Simulation summary

hydroxylated α-cristobalite SiO₂(101) with 4.9 OH/nm² as single silanols, ordered monolayer of the silanetriol C4H12O3Si (O-H* + R-Si(OH)3 → O-Si(OH)2R* + H2O, R = butyl), molecules packed at 2.45 per nm², 1 to a cell
functional: r²SCAN+rVV10 on rev-vdW-DF2 geometries
remark: this kind of calculation missed its lab check; such changes were mostly too negative; the silanes aren't cross-linked
surface-dipole contribution to the work function change on coating (vacuum-level step, no band bending): -0.01 eV

antipolar orthorhombic (Pbca) HfO2 with Ba on 3.12% of the cation sites and compensating vacancies on 1.56% of the O sites, clamped to the polar phase's (111) plane at -3% biaxial strain, in its own lowest orientation, one quasi-random Hf31BaO63 cell
functional: GGA-PBEsol
remark: not checked against measurements
shortest edge length of the pseudo-cubic unit cell: 4.950 Å
length of the middle pseudocubic axis: 5.031 Å
pseudocubic long-axis length: 5.180 Å

ZnGaInO₄ [P2/m], Mn substitutional on Ga, Ga and Zn ordered in rows, charge 0, spin 2, about Cs symmetry, nucleus: Ga with 5 O at 1.87 to 2.18 Å, 3.33 Å from the atom with the most spin, mean of 2 alike
functional: DD-PBE0 on HSE06 geometries
remark: the isotropic part lacks core polarization
isotropic hyperfine parameter a(⁶⁹Ga): 11.5 MHz
Ga-69 dipolar hyperfine constant A_dip (A∥ = A_iso + 2A_dip): 0.69 MHz

gas-phase ligand exchange Ni(CH2CHCH2)Cp + Al(CH3)3 → Ni(CH3)Cp + Al(CH2CHCH2)(CH3)2
functional: collision-limit rate theory on PW6B95-D3(BJ)//ωB97X-D3(BJ)
remark: not checked against measurements; no saddle was found, and the real rate may be far lower; needs a change of spin, so may be far slower
log10 of the upper limit to the high-pressure rate constant (cm³ molecule⁻¹ s⁻¹) for the triplet pathway at 100 °C: -20.7
log10 of the upper limit to the high-pressure rate constant (cm³ molecule⁻¹ s⁻¹) for the triplet pathway at 200 °C: -17.8
log10 of the upper limit to the high-pressure rate constant (cm³ molecule⁻¹ s⁻¹) for the triplet pathway at 300 °C: -15.9
log10 of the upper limit to the high-pressure rate constant (cm³ molecule⁻¹ s⁻¹) for the triplet pathway at 400 °C: -14.6

Si(100)-(2×1), with one H on each dimer atom, F atom (bonded to Si of the surface; one of 3 alike) of reacted ClF3 (split into Cl (on Si) and 3 × F (on Si)), coverage 0.85 per nm²
functional: PBEsol ΔSCF on r²SCAN+rVV10 geometries
remark: not checked against measurements; other products may be lower
F 1s binding energy minus the mean 1s binding energy of the inequivalent F atoms bonded to Cl in gaseous ClF₃: -2.56 eV

loss of a C atom from CCC* to the Si-terminated Mo₃Si(110) surface, leaving C2* + C*
functional: optB88-vdW//rev-vdW-DF2
remark: the same calculation in rev-vdW-DF2 missed its lab check
activation barrier relative to the adsorbed reactant: 1.29 eV

gaseous Ni(CO)3⁺, doublet, cation of: tricarbonylnickel
functional: ωB97X-D3(BJ)
Hirshfeld partial charge on nickel: 0.28 e
lowest net charge of one carbonyl ligand from Hirshfeld population analysis: 0.22 e
highest sum of the C and O Hirshfeld charges within one carbonyl ligand: 0.25 e
net Hirshfeld spin population at the Ni site: 0.91
Hirshfeld spin per CO: 0.03

gaseous Hf(OH)⁻, triplet, anion of: hydroxohafnium
functional: ωB97X-D3(BJ)
remark: more diffuse functions might bind the anion more; the ion is at best metastable
zero-point vibrational energy: 0.295 eV

clean (111) facet of Cu, reaction SiMe2(nBu)(NMe2) → SiMe2(nBu)* + NMe2* (SiMe2(nBu)(NMe2) = butyl(dimethylamino)dimethylsilane), surface cell area 1.48 nm²
functional: optB88-vdW//r²SCAN+rVV10
remark: r2SCAN+rVV10 missed its lab check on barriers
activation barrier from the adsorbed state: 1.92 eV
E_TS − E(separated reactants): 0.77 eV

a free-standing (112) film of 8 cation layers cut from tetragonal (P42/nmc) Hf0.5Zr0.5O2, indexed on a 3.6 × 3.6 × 5.2 Å cell, Hf and Zr in alternate planes, with 1 × (O added as a peroxide) on each face per 37 Å² cell
functional: one-shot HSE06 on r²SCAN+rVV10 orbitals and geometries
remark: not checked against measurements; the k-mesh can miss a band edge
electron affinity E_vac − E_C (bulk E_C, avg. of both faces): 2.26 eV

Nb₃Se₄ [P6₃/m], geometry optimized at the r²SCAN level
functional: r²SCAN + SOC + Boltzmann transport with a constant mean free path
remark: not checked against measurements
transverse ordinary magnetoresistance Δρ/ρ_0 (three-axis mean, B × mean free path = 100 T·nm): 1.3 %
transverse ordinary magnetoresistance Δρ/ρ_0 (three-axis mean, B × mean free path = 1000 T·nm): 54 %
longitudinal orbital magnetoresistance Δρ/ρ at Bℓ = 100 T nm, averaged over three axes: 0.72 %
longitudinal orbital magnetoresistance Δρ/ρ at Bℓ = 1000 T nm, averaged over three axes: 26 %

Si₃N₄ on polar Al₀.₂₅Ga₀.₇₅N surfaces, N atom (bonded to 1 H at 1.02 Å and 2 Si at 1.77 to 1.80 Å; 1.8 Å into the amorphous Si3N4 from the interface at the N face (000-1) of Al0.25Ga0.75N) in a stack
functional: HSE
remark: one small model of the interface
IAO atomic charge of nitrogen in the electronic ground state: -1.00 e

reaction SiN(CH3)2* + H* → HN(CH3)2* + Si* on Si-terminated TiSi(210) (axes b < c < a)
functional: r²SCAN+rVV10//rev-vdW-DF2
remark: not checked against measurements
reaction energy with each species adsorbed separately: -0.06 eV

Mg/V co-substituted wurtzite AlN with cation-site fractions of 25% Mg and 12.5% V, unstressed, disorder represented by a single Al₃₀Mg₁₂V₆N₄₈ quasirandom cell
functional: r²SCAN+rVV10
average Bader charge of Al: 2.49 e
average Bader charge of V: 2.00 e
average Bader charge of Mg: 1.69 e
average Bader charge of N: -2.23 e

clean (110) facet of Mo, reaction AlMe3 → C3H8Al* + H* (by C-H scission; AlMe3 = trimethylaluminium), surface cell area 1.12 nm²
functional: optB88-vdW//r²SCAN+rVV10
remark: r2SCAN+rVV10 missed its lab check on barriers; a lower path may exist
E_TS − E(separated reactants): -1.22 eV

monoclinic ZrO2 [P21/c], As on O's site, charge +2, spin 1/2, on the O site with 3 Zr at a mean 2.09 Å, about C1 symmetry, nucleus: O with 3 Zr at 2.10 to 2.23 Å and 1 As at 2.28 Å, 2.28 Å from the atom with the most spin
functional: DD-PBE0 on HSE06 geometries
remark: this charge is never the stable one; the sign means little, as η is near 1
¹⁷O C_Q: 2.05 MHz

reaction AlH2(Me-amd)* → AlH(Me-amd)* + H* on Al-terminated θ-CuAl2(001), Me-amd: N,N'-dimethylacetamidinate
functional: harmonic transition-state theory on RPBE//rev-vdW-DF2
log10 k_fwd (s⁻¹) at 200 °C: 6.8
log10 k_fwd (s⁻¹) at 300 °C: 8.1
log10 k_fwd (s⁻¹) at 400 °C: 8.9
log10 of the reverse rate constant in s⁻¹ at 300 °C, per site at unit coverages: 9.2
log10 of the reaction probability per incident gas molecule at 300 °C: -7.9

reaction Ir(EtCp)(chd)* → Ir(chd)* + (EtCp)* on Ir(211), chd: 1,3-cyclohexadiene
functional: rev-vdW-DF2
remark: this method missed its lab check
activation barrier relative to the adsorbed reactant: 0.11 eV
transition-state energy referenced to the vapor-phase reactant: -4.86 eV

In₀.₅Al₀.₅As/In₀.₅Ga₀.₅As(001) with the In₀.₅Al₀.₅As coherently strained to the substrate, mean line of the regular In atoms inside the In0.5Ga0.5As in a stack
functional: PBEsol on HSE06 geometries
remark: one small model of the interface; the alloy is an ordered stand-in
standard deviation of the site-resolved initial-state In 3d XPS shifts: 0.00 eV

the reaction CCCC* → CCC* + C* on Al-terminated γ-TiAl(110)
functional: rev-vdW-DF2
remark: this method missed its lab check; the surface itself rearranges
activation barrier relative to the adsorbed reactant: 0.93 eV

H₂O + Si(OH)(PH₂)(SiH₃)₂ → Si(OH)₂(PH₂)(SiH₃) + SiH₄ (in water), pure water as a continuum only, non-dissociated solutes at 1 mol/L
functional: DLPNO-CCSD(T)/CBS//B3LYP-D4 plus ωB97M-V/SMD solvation
remark: checked against only a few measurements
change in Gibbs energy on reaction at 25 °C: -100.8 kJ mol⁻¹

H:Ge(001)-2×1 with one P atom paired with the first atom in its dimer, reaction H* + H* → H2(g) (recombinative desorption) at neighbouring atoms of two dimers in one row (Ge-H and Ge-H), P left uncapped by H, simulation cell 2.56 nm² in area
functional: transition-state theory on r²SCAN+rVV10
remark: this method missed its lab check on barriers
decadic logarithm of the kinetic constant for passing over the barrier, k in s⁻¹, at 300 °C: -0.6
decadic logarithm of the kinetic constant for passing over the barrier, k in s⁻¹, at 400 °C: 1.4
decadic logarithm of the kinetic constant for passing over the barrier, k in s⁻¹, at 500 °C: 3.0

the gas-phase dissociative ionization e⁻ + SiCl2(OMe2) → SiCl(OMe2) + Cl⁺ + 2 e⁻
functional: r²SCAN-D4//ωB97X-D3(BJ)
remark: not checked against measurements
thermodynamic threshold (T = 0 K): 17.40 eV

NbPSe [Immm], r2SCAN structure, axes a < b < c
functional: PBEsol + Boltzmann transport with a constant mean free path
remark: not checked against measurements
transverse ordinary magnetoresistance Δρ/ρ_0 (three-axis mean, B × mean free path = 100 T·nm): 1.2 %
transverse ordinary magnetoresistance Δρ/ρ_0 (three-axis mean, B × mean free path = 1000 T·nm): 44 %
longitudinal orbital magnetoresistance Δρ/ρ at Bℓ = 100 T nm, averaged over three axes: 0.29 %
longitudinal orbital magnetoresistance Δρ/ρ at Bℓ = 1000 T nm, averaged over three axes: 7.9 %

hydroxylated α-Al2O3(0001), with 15.3 bridging OH per nm², after adsorbing 0.7 HF per nm², 1.37 nm² cell
functional: r²SCAN+rVV10
remark: a rebuilt layer, which a real surface needn't reach
mean Bader charge before modification of surface Al bonded to 1 F of the added atoms: 2.60 e
average Bader charge on surface Al atoms with 1 added F, after surface modification: 2.60 e
average initial length of the Al–O back bonds left unbroken by the modification, for surface Al atoms that bond to 1 added F: 1.895 Å
mean bond distance from surface Al carrying 1 added F to its back-bonded O neighbours, intact bonds, after modification: 1.885 Å

the gas-phase dissociative electron attachment e⁻ + Ge(NHMe)(NEtMe) → Ge(NHMe) + NEtMe⁻
functional: PBE0-D3(BJ)//ωB97X-D3(BJ)
remark: not checked against measurements
thermodynamic threshold (T = 0 K): 2.41 eV

fluorinated monoclinic HfO₂(1̄11) surface at a F coverage of 18.3 nm⁻², ligand transfer F* + BCl3 → Cl* + BFCl2, which hands Cl to a top Hf atom (originally bonded to 5 F and 3 O; already with 2 Cl in place of as many F; already 2.8 Å from its original site), 1.31 nm² supercell
functional: r²SCAN+rVV10
remark: this method missed its lab check on barriers; a higher saddle may lie on the way; other bonds change too; the starting surface has a lower form; the surface is metastable, as it has a lower form
activation energy from the adsorbed state: 0.20 eV
maximum energy climb along the path through desorption, from any state to a later one: 1.11 eV

R3m InGaZnO₄ with 11.1% of the Ga atoms replaced by Sn (1.4×10²¹ cm⁻³), host crystal with unmixed Ga and Zn layers at its undoped r2SCAN lattice constants, regularly spaced neutral dopants, without spin-orbit effects
functional: HSE06 on r²SCAN geometries
remark: not checked against measurements
height of the Fermi level above the conduction band bottom for rigid-band doping of the pure crystal to the same free-electron density: 1.329 eV
N(E_F) of the undoped host with rigid bands filled to the same electron concentration: 2e+21 per eV per cm³

a-InGaZnO (In:Ga:Zn = 3:2:1), O atom (of those within 4 Å) whose 1s level changes most at interstitial H (charge -1)
functional: LAK ΔSCF on r²SCAN geometries
remark: not checked against measurements; a learned potential made the glass; without the cell's charged background, about 0.2 eV higher per unit of positive charge; some sites aren't minima in HSE06; some sites include a lasting rearrangement of the glass; most sites probably have a lower form
average O 1s binding energy shift of 7 sites with respect to the O average in the defect-free film: -0.14 eV
O 1s core-level binding energy shift relative to the O average in the defect-free film (minimum over 7 sites): -0.85 eV
O 1s binding energy minus its mean over O atoms in the defect-free film, highest of 7 sites: 0.77 eV

formation of CH₃CH(CH₃)CH₃* and TiF₃* from Ti(CH₃CH(CH₂)CH₃)F₃* and H* on the Al termination of Al₃Ti(110)
functional: rev-vdW-DF2
remark: this method missed its lab check
E_TS − E_IS, with the reactants adsorbed separately as the initial state: 0.77 eV

InLa₂Ge₂ [P4/mbm], geometry optimized at the r²SCAN level
functional: HSE06 + Boltzmann transport with a constant relaxation time
remark: the same calculation in r2SCAN missed its lab check on Hall coefficients for a constant mean free path; the mean Hall coefficient's sign depends on the scattering that is assumed; so anisotropic that a polycrystal's value can lie far from the mean
low-field Hall coefficient R_0 for H ∥ a at T = 295 K: -2.25 ×10⁻¹⁰ m³/C
initial slope dρ_H/dB of the ordinary Hall resistivity at 295 K for B ∥ c (negative if electron-like): 4.77 ×10⁻¹⁰ m³/C
ordinary Hall effect (OHE) coefficient averaged over orientations at 295 K (weak field, negative for electrons): 0.094 ×10⁻¹⁰ m³/C

cation-anion co-doped m-ZrO₂ (P21/c), Sc on 12.5% of cation sites, F on 6.25% of anion sites, unstressed, disorder represented by a single Zr₂₈Sc₄O₆₀F₄ quasirandom cell
functional: HSE
remark: not checked against measurements
computed E_gap (counting any defect levels): 5.47 eV